We ran transition-state theory on HSE06-D3(BJ)//r2SCAN+rVV10 on the ligand transfer F* + SiCl(CH3)3 → Cl* + SiF(CH3)3, which hands Cl to a top Si atom (originally bonded to 3 O and 1 F) on F-covered α-cristobalite SiO2(101), 4.9 F per nm² (1.63 nm² slab cell) (remark: r2SCAN+rVV10 missed its lab check on barriers) and found that its log10 of the rate of crossing the barrier in s⁻¹ (from the gas at 1 Torr, per free site, 150 °C) is -18.3, its log10 of the rate of crossing the barrier in s⁻¹ (from the gas at 1 Torr, per free site, 250 °C) is -14.7, its log10 of the rate of crossing the barrier in s⁻¹ (from the gas at 1 Torr, per free site, 350 °C) is -12.3, its log10 of the rate constant of crossing the barrier in s⁻¹ (from the adsorbed state, 150 °C) is -11.9, its log10 of the rate constant of crossing the barrier in s⁻¹ (from the adsorbed state, 250 °C) is -7.5 and its log10 of the rate constant of crossing the barrier in s⁻¹ (from the adsorbed state, 350 °C) is -4.5.